Relaxed structures from a DFT study of the ligand transfer F* + Zn(CH3)2 → CH3* + ZnF(CH3), which hands CH3 to a top Mg atom (originally bonded to 5 F) on MgF2(110)

They can include metastable forms and reference structures, such as a clean host or a free molecule. Learned potentials proposed many of the starting structures, and made any amorphous part.

A slab (C2F96H6Mg48Zn), relaxed in r2SCAN+rVV10 with the first 40 atoms held:
153
Lattice="13.0206 0 0 6.5103 12.1487 0 0 0 25" pbc="T T F"
F 0.002 -0.001 6
F 6.512 -0.001 6
F 6.512 3.036 6
F 13.023 3.036 6
F 6.512 6.074 6
F 13.022 6.073 6
F 6.512 9.111 6
F 13.022 9.111 6
Mg 6.51 1.518 7.135
Mg 13.02 1.518 7.135
Mg 6.51 4.555 7.135
Mg 13.02 4.555 7.135
Mg 6.51 7.592 7.135
Mg 13.02 7.592 7.135
Mg 6.51 10.629 7.135
Mg 13.02 10.629 7.135
F 2.028 1.517 7.167
F 4.482 1.518 7.162
F 8.538 1.517 7.167
F 10.992 1.518 7.162
F 4.481 4.555 7.162
F 8.538 4.554 7.167
F 10.992 4.554 7.162
F 15.048 4.555 7.167
F 4.481 7.592 7.162
F 8.538 7.591 7.167
F 10.992 7.591 7.162
F 15.048 7.592 7.167
F 8.538 10.629 7.167
F 10.992 10.629 7.162
F 15.048 10.629 7.167
F 17.503 10.629 7.162
Mg 3.255 -0.001 7.346
Mg 9.765 -0.001 7.346
Mg 3.255 3.036 7.346
Mg 9.765 3.036 7.346
Mg 3.255 6.074 7.346
Mg 9.765 6.073 7.346
Mg 9.765 9.11 7.346
Mg 16.275 9.111 7.346
F 6.506 0.001 8.548
F 6.506 3.037 8.547
F 6.506 6.071 8.546
F 6.506 9.11 8.55
F 13.016 9.111 8.55
F 13.017 3.036 8.552
F 13.016 6.074 8.55
F 19.527 12.147 8.551
F 3.264 0.01 9.26
F 9.772 -0.001 9.259
F 3.266 3.036 9.271
F 9.77 3.037 9.259
F 3.264 6.062 9.26
F 9.771 6.073 9.259
F 9.773 9.108 9.257
F 16.283 9.114 9.256
Mg 0.005 0 10.534
F 1.3 1.518 10.533
F 7.813 1.516 10.52
Mg 9.77 1.518 10.532
F 11.724 1.517 10.538
Mg 6.516 3.035 10.52
Mg 13.025 3.036 10.537
F 7.812 4.557 10.522
Mg 9.769 4.555 10.533
F 11.723 4.556 10.538
F 14.32 4.555 10.534
Mg 6.514 6.078 10.521
Mg 13.025 6.074 10.533
F 5.215 7.594 10.534
F 7.813 7.594 10.519
Mg 9.768 7.591 10.533
F 11.723 7.592 10.539
F 14.32 7.595 10.522
Mg 16.277 7.593 10.519
Mg 6.513 9.112 10.535
Mg 13.023 9.11 10.534
F 7.81 10.627 10.522
Mg 9.766 10.628 10.521
F 11.725 10.628 10.536
F 14.323 10.627 10.52
Mg 16.279 10.631 10.533
F 18.234 10.63 10.542
Mg 13.025 12.144 10.524
Mg 3.257 1.527 10.562
F 5.219 1.518 10.552
Mg 3.257 4.544 10.562
F 5.22 4.554 10.554
F 9.758 0.002 11.81
F 9.761 3.036 11.809
F 9.759 6.073 11.811
F 16.271 6.093 11.793
F 9.759 9.109 11.806
F 16.272 9.111 11.804
F 9.755 12.129 11.795
F 3.243 3.035 11.855
F 6.568 3.034 12.505
F 13.017 3.035 12.518
F 6.55 6.092 12.503
F 13.023 6.082 12.515
F 6.526 9.106 12.521
F 13.035 9.115 12.519
F 6.519 12.143 12.518
F 13.061 12.133 12.506
Mg 9.775 0.001 13.723
Mg 9.786 3.037 13.721
Mg 3.263 6.079 13.696
Mg 9.778 6.073 13.724
Mg 9.767 9.108 13.719
Mg 16.278 9.113 13.716
Mg 9.769 12.142 13.7
F 4.514 1.491 13.792
Mg 3.263 3.037 13.833
F 4.513 4.577 13.799
F 2.035 1.494 13.899
Mg 6.519 1.505 13.876
F 8.544 1.527 13.924
F 11.001 1.516 13.899
Mg 13.037 1.516 13.936
F 8.544 4.55 13.916
Mg 6.522 4.568 13.852
F 11.001 4.557 13.898
Mg 13.035 4.558 13.929
F 15.051 4.583 13.876
F 4.491 7.596 13.892
Mg 6.514 7.59 13.942
F 8.543 7.583 13.93
F 10.998 7.596 13.894
Mg 13.027 7.594 13.934
F 15.055 7.597 13.907
Mg 6.515 10.627 13.935
F 8.543 10.623 13.911
F 11 10.626 13.893
Mg 13.026 10.631 13.938
F 15.055 10.636 13.923
F 17.508 10.627 13.891
F 6.464 3.045 15.042
F 6.495 0.022 15.059
F 13.033 3.039 15.064
F 6.476 6.039 15.058
F 13.016 6.076 15.067
F 6.507 9.107 15.073
F 13.022 9.114 15.072
F 19.52 12.144 15.07
H 3.768 2.226 15.886
H 3.255 3.971 15.951
C 3.709 3.135 16.498
Zn 5.52 3.547 17.096
H 3 2.907 17.294
H 7.653 4.792 17.43
H 7.842 3.109 17.946
C 7.171 3.973 17.971
H 7.056 4.277 19.012

A slab (C2F96H6Mg48Zn), relaxed in r2SCAN+rVV10 with the first 40 atoms held:
153
Lattice="13.0206 0 0 6.5103 12.1487 0 0 0 25" pbc="T T F"
F 0.002 -0.001 6
F 6.512 -0.001 6
F 6.512 3.036 6
F 13.023 3.036 6
F 6.512 6.074 6
F 13.022 6.073 6
F 6.512 9.111 6
F 13.022 9.111 6
Mg 6.51 1.518 7.135
Mg 13.02 1.518 7.135
Mg 6.51 4.555 7.135
Mg 13.02 4.555 7.135
Mg 6.51 7.592 7.135
Mg 13.02 7.592 7.135
Mg 6.51 10.629 7.135
Mg 13.02 10.629 7.135
F 2.028 1.517 7.167
F 4.482 1.518 7.162
F 8.538 1.517 7.167
F 10.992 1.518 7.162
F 4.481 4.555 7.162
F 8.538 4.554 7.167
F 10.992 4.554 7.162
F 15.048 4.555 7.167
F 4.481 7.592 7.162
F 8.538 7.591 7.167
F 10.992 7.591 7.162
F 15.048 7.592 7.167
F 8.538 10.629 7.167
F 10.992 10.629 7.162
F 15.048 10.629 7.167
F 17.503 10.629 7.162
Mg 3.255 -0.001 7.346
Mg 9.765 -0.001 7.346
Mg 3.255 3.036 7.346
Mg 9.765 3.036 7.346
Mg 3.255 6.074 7.346
Mg 9.765 6.073 7.346
Mg 9.765 9.11 7.346
Mg 16.275 9.111 7.346
F 0 0.001 8.548
F 13.021 3.037 8.547
F 13.02 6.071 8.546
F 6.511 9.111 8.549
F 6.51 3.036 8.551
F 6.51 6.074 8.55
F 13.022 9.11 8.55
F 13.021 12.147 8.551
F 3.25 0.009 9.26
F 9.761 -0.001 9.259
F 3.247 3.036 9.271
F 9.764 3.037 9.259
F 3.249 6.062 9.26
F 9.763 6.073 9.259
F 9.761 9.107 9.257
F 16.271 9.114 9.256
Mg 6.506 -0.001 10.535
F 5.211 1.518 10.536
F 7.808 1.516 10.536
Mg 9.762 1.517 10.531
F 11.718 1.515 10.521
Mg 6.506 3.036 10.536
Mg 13.015 3.035 10.52
F 5.211 4.555 10.537
F 7.808 4.555 10.536
Mg 9.762 4.555 10.533
F 11.719 4.557 10.525
Mg 6.507 6.073 10.533
Mg 13.017 6.078 10.519
F 5.211 7.594 10.524
F 7.808 7.593 10.537
Mg 9.764 7.591 10.534
F 11.719 7.594 10.521
F 14.316 7.594 10.531
Mg 16.275 7.593 10.519
Mg 6.508 9.11 10.534
Mg 13.018 9.112 10.535
F 7.807 10.628 10.535
Mg 9.765 10.628 10.522
F 11.722 10.626 10.525
F 14.318 10.63 10.54
Mg 16.274 10.631 10.533
F 18.229 10.627 10.523
Mg 19.527 12.144 10.525
F 1.292 1.518 10.551
Mg 3.253 1.527 10.563
Mg 3.254 4.544 10.563
F 14.312 4.553 10.552
F 9.772 0.002 11.81
F 9.769 3.036 11.808
F 9.771 6.073 11.812
F 16.279 6.093 11.792
F 9.772 9.109 11.806
F 16.28 9.111 11.804
F 9.776 12.129 11.796
F 3.268 3.035 11.855
F 6.517 3.035 12.517
F 12.964 3.032 12.504
F 6.512 6.082 12.515
F 12.982 6.093 12.502
F 6.498 9.114 12.519
F 13.008 9.105 12.521
F 13.013 12.142 12.518
F 19.492 12.134 12.507
Mg 9.757 0.001 13.724
Mg 9.746 3.037 13.719
Mg 9.754 6.073 13.725
Mg 16.268 6.079 13.696
Mg 9.766 9.108 13.719
Mg 16.276 9.113 13.716
Mg 9.763 12.142 13.701
F 1.997 1.49 13.792
Mg 3.249 3.037 13.832
Mg 13.01 4.567 13.847
F 15.02 4.574 13.799
F 4.476 1.494 13.9
Mg 6.495 1.516 13.936
F 8.531 1.517 13.9
F 10.988 1.528 13.925
Mg 13.013 1.507 13.881
F 4.482 4.583 13.872
Mg 6.498 4.558 13.928
F 8.531 4.557 13.901
F 10.989 4.55 13.913
F 4.477 7.596 13.906
Mg 6.505 7.594 13.934
F 8.534 7.596 13.896
F 10.991 7.582 13.93
Mg 13.019 7.589 13.941
F 15.042 7.597 13.892
Mg 6.507 10.631 13.937
F 8.533 10.625 13.894
F 10.99 10.622 13.911
Mg 13.017 10.626 13.936
F 15.045 10.626 13.893
F 17.498 10.636 13.921
F 13.066 3.051 15.044
F 0.016 0.021 15.06
F 6.497 3.04 15.063
F 13.066 6.036 15.054
F 6.515 6.075 15.067
F 6.509 9.114 15.071
F 13.024 9.105 15.075
F 13.033 12.144 15.071
H 2.68 2.264 15.87
H 3.353 3.955 15.962
C 2.805 3.162 16.488
Zn 14.044 3.71 17.065
H 3.47 2.865 17.3
H 11.575 3.808 17.489
H 12.327 5.371 17.822
C 12.443 4.292 17.945
H 12.429 4.07 19.013

A slab (C2F96H6Mg48Zn), relaxed in r2SCAN+rVV10 with the first 40 atoms held:
153
Lattice="13.0206 0 0 6.5103 12.1487 0 0 0 25" pbc="T T F"
F 0.002 -0.001 6
F 6.512 -0.001 6
F 6.512 3.036 6
F 13.023 3.036 6
F 6.512 6.074 6
F 13.022 6.073 6
F 6.512 9.111 6
F 13.022 9.111 6
Mg 6.51 1.518 7.135
Mg 13.02 1.518 7.135
Mg 6.51 4.555 7.135
Mg 13.02 4.555 7.135
Mg 6.51 7.592 7.135
Mg 13.02 7.592 7.135
Mg 6.51 10.629 7.135
Mg 13.02 10.629 7.135
F 2.028 1.517 7.167
F 4.482 1.518 7.162
F 8.538 1.517 7.167
F 10.992 1.518 7.162
F 4.481 4.555 7.162
F 8.538 4.554 7.167
F 10.992 4.554 7.162
F 15.048 4.555 7.167
F 4.481 7.592 7.162
F 8.538 7.591 7.167
F 10.992 7.591 7.162
F 15.048 7.592 7.167
F 8.538 10.629 7.167
F 10.992 10.629 7.162
F 15.048 10.629 7.167
F 17.503 10.629 7.162
Mg 3.255 -0.001 7.346
Mg 9.765 -0.001 7.346
Mg 3.255 3.036 7.346
Mg 9.765 3.036 7.346
Mg 3.255 6.074 7.346
Mg 9.765 6.073 7.346
Mg 9.765 9.11 7.346
Mg 16.275 9.111 7.346
F 13.02 3.038 8.548
F 13.02 6.074 8.547
F 13.02 9.108 8.546
F 0.001 0 8.55
F 6.51 3.036 8.551
F 6.51 6.074 8.552
F 6.51 9.111 8.55
F 13.021 12.147 8.55
F 9.762 0.003 9.256
F 3.25 3.047 9.26
F 9.763 3.036 9.259
F 9.765 6.074 9.259
F 16.268 6.073 9.271
F 9.764 9.11 9.259
F 16.271 9.099 9.26
F 9.762 12.145 9.257
Mg 6.509 0 10.535
F 1.297 1.516 10.533
Mg 3.255 1.516 10.521
F 5.212 1.515 10.525
F 7.808 1.518 10.538
Mg 9.764 1.519 10.534
F 11.719 1.515 10.522
Mg 6.506 3.037 10.534
Mg 13.018 3.032 10.524
F 5.211 4.555 10.536
F 7.808 4.554 10.534
Mg 9.762 4.555 10.532
F 11.719 4.553 10.522
F 14.313 4.555 10.549
Mg 6.507 6.073 10.537
Mg 13.016 6.072 10.52
F 5.212 7.592 10.537
F 7.809 7.593 10.535
Mg 9.763 7.592 10.533
F 11.72 7.594 10.525
Mg 6.507 9.11 10.533
Mg 13.018 9.115 10.521
F 7.809 10.629 10.536
Mg 9.764 10.628 10.533
F 11.719 10.631 10.522
F 14.317 10.631 10.53
Mg 16.275 10.63 10.519
F 18.232 10.631 10.525
Mg 6.509 12.147 10.534
Mg 3.254 4.565 10.563
F 14.312 7.591 10.551
Mg 16.274 7.581 10.563
F 9.769 -0.001 11.804
F 3.264 3.017 11.795
F 9.772 3.039 11.811
F 9.77 6.073 11.809
F 9.772 9.109 11.811
F 16.279 9.13 11.793
F 9.771 12.146 11.806
F 3.266 6.073 11.856
F 13.012 0.003 12.52
F 6.506 3.03 12.517
F 12.985 3.021 12.507
F 6.519 6.072 12.518
F 12.968 6.071 12.506
F 6.512 9.118 12.516
F 12.986 9.129 12.504
F 13.01 12.143 12.521
Mg 9.765 0.001 13.716
Mg 3.255 3.029 13.699
Mg 9.759 3.038 13.723
Mg 9.747 6.074 13.721
Mg 9.755 9.109 13.725
Mg 16.271 9.116 13.696
Mg 9.766 12.145 13.718
F 15.019 4.527 13.795
Mg 16.269 6.074 13.834
F 15.021 7.614 13.803
F 2.024 1.514 13.895
F 4.481 1.511 13.908
Mg 6.508 1.516 13.934
F 8.536 1.516 13.894
F 10.989 1.524 13.921
Mg 13.018 1.518 13.938
F 4.479 4.531 13.892
Mg 13.015 4.541 13.876
Mg 6.497 4.553 13.935
F 8.533 4.553 13.901
F 10.99 4.565 13.924
F 4.482 7.619 13.873
Mg 6.498 7.594 13.93
F 8.532 7.594 13.901
F 10.99 7.586 13.915
Mg 13.012 7.606 13.853
Mg 6.506 10.631 13.934
F 8.535 10.633 13.896
F 10.991 10.62 13.927
Mg 13.019 10.627 13.942
F 15.043 10.633 13.895
F 17.499 10.634 13.904
F 13.072 6.082 15.043
F 0 0.001 15.073
F 6.522 3.032 15.069
F 13.038 3.059 15.06
F 6.497 6.076 15.064
F 6.514 9.113 15.068
F 13.052 9.076 15.058
F 13.025 12.145 15.073
H 15.805 5.244 15.888
H 16.299 6.993 15.951
C 15.843 6.157 16.495
Zn 14.027 6.554 17.092
H 3.527 5.938 17.299
H 11.931 7.839 17.504
H 11.687 6.13 17.893
C 12.382 6.968 17.987
H 12.498 7.192 19.048

A slab (CF95H3Mg48), relaxed in r2SCAN+rVV10 with the first 40 atoms held:
147
Lattice="13.0206 0 0 6.5103 12.1487 0 0 0 25" pbc="T T F"
F 0.002 -0.001 6
F 6.512 -0.001 6
F 6.512 3.036 6
F 13.023 3.036 6
F 6.512 6.074 6
F 13.022 6.073 6
F 6.512 9.111 6
F 13.022 9.111 6
Mg 6.51 1.518 7.135
Mg 13.02 1.518 7.135
Mg 6.51 4.555 7.135
Mg 13.02 4.555 7.135
Mg 6.51 7.592 7.135
Mg 13.02 7.592 7.135
Mg 6.51 10.629 7.135
Mg 13.02 10.629 7.135
F 2.028 1.517 7.167
F 4.482 1.518 7.162
F 8.538 1.517 7.167
F 10.992 1.518 7.162
F 4.481 4.555 7.162
F 8.538 4.554 7.167
F 10.992 4.554 7.162
F 15.048 4.555 7.167
F 4.481 7.592 7.162
F 8.538 7.591 7.167
F 10.992 7.591 7.162
F 15.048 7.592 7.167
F 8.538 10.629 7.167
F 10.992 10.629 7.162
F 15.048 10.629 7.167
F 17.503 10.629 7.162
Mg 3.255 -0.001 7.346
Mg 9.765 -0.001 7.346
Mg 3.255 3.036 7.346
Mg 9.765 3.036 7.346
Mg 3.255 6.074 7.346
Mg 9.765 6.073 7.346
Mg 9.765 9.11 7.346
Mg 16.275 9.111 7.346
F 13.018 9.112 8.549
F 6.508 0 8.555
F 6.508 3.036 8.555
F 13.018 3.036 8.551
F 6.508 6.072 8.554
F 13.018 6.073 8.55
F 6.508 9.11 8.55
F 6.508 12.147 8.551
F 3.26 -0.001 9.259
F 9.769 -0.001 9.259
F 3.259 3.036 9.258
F 9.77 3.036 9.258
F 3.261 6.073 9.258
F 9.768 6.073 9.258
F 9.771 9.112 9.259
F 16.281 9.112 9.259
Mg 6.513 0.003 10.543
F 1.301 1.517 10.53
Mg 3.257 1.517 10.53
F 5.213 1.521 10.542
F 7.812 1.522 10.539
Mg 9.769 1.518 10.531
F 11.725 1.517 10.537
Mg 6.512 3.036 10.544
Mg 13.023 3.036 10.533
F 7.812 4.55 10.541
Mg 3.257 4.555 10.531
F 5.214 4.551 10.542
Mg 9.768 4.554 10.532
F 11.725 4.555 10.536
F 14.322 4.554 10.53
Mg 6.513 6.07 10.542
Mg 13.024 6.074 10.533
F 5.214 7.59 10.539
F 7.812 7.59 10.533
Mg 9.768 7.592 10.531
F 11.725 7.593 10.534
F 14.322 7.593 10.527
Mg 16.279 7.592 10.532
Mg 6.513 9.109 10.533
Mg 13.023 9.112 10.53
F 7.812 10.628 10.53
Mg 9.769 10.63 10.534
F 11.725 10.632 10.541
F 14.322 10.631 10.534
Mg 16.278 10.629 10.533
F 18.235 10.629 10.537
Mg 6.514 12.147 10.534
F 3.253 0.002 11.808
F 9.764 0.001 11.807
F 3.252 3.035 11.804
F 9.772 3.035 11.806
F 9.771 6.075 11.803
F 16.269 6.073 11.805
F 9.765 9.11 11.806
F 16.277 9.11 11.806
F 6.522 0.016 12.526
F 6.515 3.032 12.548
F 13.03 3.037 12.518
F 6.523 6.06 12.524
F 13.031 6.074 12.517
F 6.521 9.108 12.515
F 13.03 9.11 12.512
F 6.523 12.146 12.517
Mg 3.257 -0.001 13.719
Mg 3.251 3.038 13.712
Mg 9.78 3.037 13.715
Mg 9.77 6.076 13.712
Mg 16.275 6.075 13.715
Mg 9.773 9.111 13.719
Mg 16.285 9.111 13.719
Mg 16.277 12.147 13.718
F 2.03 1.518 13.901
F 4.481 1.522 13.917
F 8.549 1.522 13.921
F 11.001 1.514 13.893
Mg 13.025 1.515 13.932
F 4.479 4.557 13.887
F 8.55 4.556 13.888
F 11.001 4.559 13.9
Mg 13.025 4.556 13.935
F 15.049 4.555 13.908
F 4.486 7.589 13.897
Mg 6.516 7.582 13.925
F 8.545 7.593 13.903
F 10.999 7.591 13.895
Mg 13.026 7.594 13.931
F 15.053 7.596 13.907
Mg 6.516 10.625 13.933
F 8.544 10.627 13.909
F 10.997 10.631 13.89
Mg 13.026 10.632 13.916
F 15.055 10.627 13.901
F 17.508 10.631 13.899
Mg 6.516 1.555 13.98
Mg 6.516 4.515 13.97
F 13.016 3.035 15.068
F 6.519 6.072 15.069
F 13.028 6.076 15.069
F 6.507 9.102 15.063
F 13.017 9.116 15.06
F 6.519 12.145 15.068
F 13.028 12.133 15.068
C 6.513 3.055 15.666
H 7.459 3.379 16.123
H 5.766 3.721 16.118
H 6.31 2.096 16.16
